DFT results

With r2SCAN, we obtain for tetragonal BaLa2O7V2 in I4/mmm a calculated density of 6.56 g/cm³, an energy relative to competing phases of -22 meV atom⁻¹ and an atomisation energy per atom of 6.50 eV atom⁻¹.

With r²SCAN+rVV10, we obtain for trigonal Mg11(CN2)9(OH)2Cl2 in P-3m1 a calculated density of 2.46 g/cm³, an energy relative to competing phases of 35 meV atom⁻¹ and an atomisation energy per atom of 5.29 eV atom⁻¹.

With r²SCAN+rVV10, we obtain for NaTa6Ni30Cu6Te6 in Cmmm a calculated density of 9.30 g/cm³, an atomisation energy per atom of 5.10 eV atom⁻¹ and a DOS at the Fermi level of 0.287 per eV per atom.

With HSE06+D3, we obtain for rhombohedral BClS13Ti6 in R3 a calculated density of 2.96 g/cm³ and an energy relative to competing phases of 107 meV atom⁻¹.

With r²SCAN+rVV10, we obtain for orthorhombic CdSe4Y2 in Imma a calculated density of 5.39 g/cm³, an energy relative to competing phases of 70 meV atom⁻¹ and an atomisation energy per atom of 4.68 eV atom⁻¹.

With r2SCAN, we obtain for trigonal GeHfO6Zr in P321 a calculated density of 7.11 g/cm³, an energy relative to competing phases of 55 meV atom⁻¹ and an atomisation energy per atom of 6.74 eV atom⁻¹.

Calculations on orthorhombic Cs2S4Zn3 in Ibam with r2SCAN yield a calculated density of 4.23 g/cm³, an energy relative to competing phases of -35 meV atom⁻¹ and an atomisation energy per atom of 3.13 eV atom⁻¹. In the lab, it shows a density of 4.22 g/cm³ (Cs2Mn3S4 type, directly measured density).

Calculations on Tl2GeO3 in Aem2 with r2SCAN yield a calculated density of 7.74 g/cm³ and an atomisation energy per atom of 4.08 eV atom⁻¹.

Calculations on monoclinic Bi3C8Cs in P2_1/m with r²SCAN+rVV10 yield a calculated density of 5.54 g/cm³, an energy relative to competing phases of 51 meV atom⁻¹, an atomisation energy per atom of 5.89 eV atom⁻¹ and a DOS at the Fermi level of 0.13 per eV per atom.

Calculations on Ca2In2As2Te in P63/mmc with r²SCAN+rVV10 yield a calculated density of 4.99 g/cm³, an energy relative to competing phases of 20 meV atom⁻¹ and an atomisation energy per atom of 3.70 eV atom⁻¹.

Calculations on tetragonal AlCrO4Zn in P4_122 with r2SCAN yield a calculated density of 5.02 g/cm³, an energy relative to competing phases of 1 meV atom⁻¹ and an atomisation energy per atom of 5.43 eV atom⁻¹.

Calculations on monoclinic N2O9S2 in C2/c with r²SCAN+rVV10 yield a calculated density of 2.43 g/cm³, an energy relative to competing phases of 13 meV atom⁻¹ and an atomisation energy per atom of 4.00 eV atom⁻¹. Experiment gives N2O9S2 (phase not stated) a density of 2.14 g/cm³.

With r²SCAN+rVV10, we obtain for orthorhombic B2BaC5 in Amm2 a calculated density of 3.41 g/cm³, an energy relative to competing phases of 34 meV atom⁻¹, an atomisation energy per atom of 6.91 eV atom⁻¹ and a DOS at the Fermi level of 0.02 per eV per atom.

With r2SCAN, we obtain for orthorhombic AgCa2N in Cmcm a calculated density of 4.16 g/cm³, an energy relative to competing phases of -4 meV atom⁻¹, an atomisation energy per atom of 3.66 eV atom⁻¹ and a DOS at the Fermi level of 0.12 per eV per atom.

Calculations on monoclinic Al3C2LaMgN2 in C2/m with r2SCAN yield a calculated density of 4.33 g/cm³, an energy relative to competing phases of 65 meV atom⁻¹ and an atomisation energy per atom of 5.40 eV atom⁻¹.

Calculations on tetragonal AlBaFO4Sr2 in I4/mcm with r2SCAN yield a calculated density of 5.26 g/cm³ and an atomisation energy per atom of 5.75 eV atom⁻¹.

With r2SCAN, we obtain for orthorhombic GaNi2Pd4Si5 in Pmc2_1 a calculated density of 7.49 g/cm³, an energy relative to competing phases of 35 meV atom⁻¹, an atomisation energy per atom of 4.83 eV atom⁻¹ and a DOS at the Fermi level of 0.24 per eV per atom.

Calculations on cubic ORe2Ti3V in Fd-3m with r2SCAN yield a calculated density of 10.02 g/cm³, an atomisation energy per atom of 6.28 eV atom⁻¹ and a DOS at the Fermi level of 0.362 per eV per atom.

With r2SCAN, we obtain for monoclinic Ga3O6Sc in Cm a calculated density of 5.22 g/cm³, an energy relative to competing phases of 18 meV atom⁻¹ and an atomisation energy per atom of 5.47 eV atom⁻¹.

With r2SCAN, we obtain for tetragonal Mg2Ru2Ti in I4/mmm a calculated density of 6.19 g/cm³, an energy relative to competing phases of 95 meV atom⁻¹, an atomisation energy per atom of 4.45 eV atom⁻¹ and a DOS at the Fermi level of 0.82 per eV per atom.

Calculations on monoclinic C3N2Nb6 in C2/m with r2SCAN yield a calculated density of 7.84 g/cm³, an atomisation energy per atom of 7.33 eV atom⁻¹ and a DOS at the Fermi level of 0.378 per eV per atom.

With r2SCAN, we obtain for hexagonal Al3B16Hf11 in P-6m2 a calculated density of 10.33 g/cm³, an energy relative to competing phases of 25 meV atom⁻¹, an atomisation energy per atom of 6.92 eV atom⁻¹ and a DOS at the Fermi level of 0.21 per eV per atom.

With r²SCAN+rVV10, we obtain for triclinic BaO15Tl3V5 in P-1 a calculated density of 5.24 g/cm³, an energy relative to competing phases of 29 meV atom⁻¹ and an atomisation energy per atom of 5.57 eV atom⁻¹.

Calculations on tetragonal LiNiTb4 in P4/mcc with r2SCAN yield a calculated density of 7.36 g/cm³ and a DOS at the Fermi level of 1.13 per eV per atom.